Simulation summary

crystal	space group	case	method	remark	result
GeMg4O5	#139	at 5 GPa	r²SCAN	doubtful	reflectance at 589 nm 15.25 %; extinction coefficient at 589 nm 0.482
MgMn2SeTe2	#71	-	r²SCAN	not the ground state	magnetic moment 1.67 μB/atom
ZnCs2CdF6	P4/mmm	at 3 GPa	GGA-PBEsol	-	volume 15.7 Å³/atom
In2Ga5N6Sb	R3m	-	PET-OMat-S (machine-learned potential)	without LO-TO splitting	highest zone-center phonon 680 cm-1